First-principles data

r²SCAN with semicore states run on amorphous InGaZnO4 quenched at 270 K/ps, Zn atom (bonded to 4 O at 1.91 to 2.11 Å), defect-free, melt-quenched sample 5 (remark: such values missed their lab check; a learned potential made the glass) finished: ⁶⁷Zn quadrupole coupling constant (C_Q) = 24.3 MHz